Calculated properties

compound, space group, experiment, functional, remark, energy of formation [eV/atom]
AgSbSe2, R-3m, "AgSbSe2 (Fm-3m): formation enthalpy -91 kJ/mol (298 K, EMF)", DFT (PBE), doubtful: it includes the strain energy of another functional's geometry, -0.16
cubic MnCoNi₄O₈, #216, -, PBE+U, -, -1.25
tetragonal ScBiO₂S, #107, -, revPBE, -, -1.88
monoclinic In₃Al₃NSb₅, #6, -, PBE+D4, doubtful: it includes the strain energy of another functional's geometry, 0.01
orthorhombic Nb₂AsP, #44, -, PET-OMat-S (machine-learned potential), -, -0.82
rhombohedral Li₄SrP₂, #166, -, MACE-MPA-0 (machine-learned potential), -, -0.84
TaHfN, P31m, -, PET-OMAD-S (machine-learned potential), -, -1.26
tetragonal Cd₃SnTe₄, #139, -, TPSS, doubtful: it includes the strain energy of another functional's geometry, -0.30